Computed values

Ba₂Ag₂USe₅ (C2/m, monoclinic) by r2SCAN+rVV10 => distance between the nearest silver and selenium atoms 2.61 angstrom, distance between the nearest uranium and selenium atoms 2.81 angstrom, distance between the nearest barium and selenium atoms 3.22 angstrom
La$_{2}$CuAg intermetallic (Pmc2$_{1}$, No. 26) by r²SCAN => distance between the nearest copper and silver atoms 2.83 angstrom, distance between the nearest lanthanum and copper atoms 3.02 angstrom, distance between the nearest lanthanum and silver atoms 3.10 angstrom
sodium protactinium chloride (NaPaCl$_{6}$) (R-3, No. 148) by r2SCAN+rVV10 => distance between the nearest protactinium and chlorine atoms 2.55 angstrom, distance between the nearest sodium and chlorine atoms 2.78 angstrom
BaAgZnGa$_{2}$ intermetallic (I-4m2, No. 119) by r²SCAN => Ga–Ga nearest-neighbor distance 2.60 angstrom, distance between the nearest silver and gallium atoms 2.67 angstrom, distance between the nearest zinc and gallium atoms 2.67 angstrom, distance between the nearest barium and silver atoms 3.50 angstrom
AuGeAs (C2, No. 5) by r²SCAN => As–As nearest-neighbor distance 2.45 angstrom, distance between the nearest germanium and arsenic atoms 2.46 angstrom, distance between the nearest gold and germanium atoms 2.48 angstrom
Pd$_{3}$Au$_{4}$Zn$_{4}$ intermetallic (Immm, No. 71) by r²SCAN => distance between the nearest palladium and zinc atoms 2.58 angstrom, distance between the nearest gold and zinc atoms 2.68 angstrom
magnesium manganese titanium nitride (Mg$_{2}$MnTiN$_{4}$) (P2/m, No. 10) by r²SCAN => distance between the nearest manganese and nitrogen atoms 2.04 angstrom, distance between the nearest titanium and nitrogen atoms 2.06 angstrom, distance between the nearest magnesium and nitrogen atoms 2.16 angstrom
Ti$_{2}$TaZn$_{3}$ intermetallic (P4/mmm, No. 123) by r²SCAN => distance between the nearest titanium and zinc atoms 2.77 angstrom, distance between the nearest tantalum and zinc atoms 2.81 angstrom
PaSc$_{2}$Os$_{3}$ intermetallic (P-3m1, No. 164) by r²SCAN => distance between the nearest scandium and osmium atoms 2.77 angstrom, distance between the nearest protactinium and osmium atoms 2.83 angstrom
BiMgO(PO$_{4}$) (P2$_{1}$/c, No. 14) by r²SCAN => distance between the nearest phosphorus and oxygen atoms 1.54 angstrom, distance between the nearest magnesium and oxygen atoms 2.01 angstrom, distance between the nearest bismuth and oxygen atoms 2.14 angstrom
La$_{2}$MgIr$_{4}$Ga$_{3}$ intermetallic (P-4m2, No. 115) by r²SCAN => distance between the nearest iridium and gallium atoms 2.48 angstrom, distance between the nearest magnesium and iridium atoms 2.60 angstrom, distance between the nearest lanthanum and gallium atoms 3.26 angstrom
Pt2GaSn (P21/m) by r²SCAN => distance between the nearest platinum and gallium atoms 2.57 angstrom, distance between the nearest platinum and tin atoms 2.75 angstrom
Ca2Pt6As (C2/m) by r²SCAN => distance between the nearest platinum and arsenic atoms 2.46 angstrom, distance between the nearest calcium and platinum atoms 2.95 angstrom
barium copper zirconium sulfide (BaCu$_{2}$ZrS$_{4}$) (I222, No. 23) by r²SCAN => distance between the nearest copper and sulfur atoms 2.18 angstrom, distance between the nearest zirconium and sulfur atoms 2.43 angstrom, distance between the nearest barium and sulfur atoms 3.29 angstrom
FeNi$_{2}$ intermetallic (Cm, No. 8) by r²SCAN => distance between the nearest iron and nickel atoms 2.46 angstrom, Ni–Ni nearest-neighbor distance 2.46 angstrom
copper technetium fluoride (CuTcF$_{7}$) (C2/c, No. 15) by r2SCAN+U => distance between the nearest technetium and fluorine atoms 1.83 angstrom, distance between the nearest copper and fluorine atoms 1.86 angstrom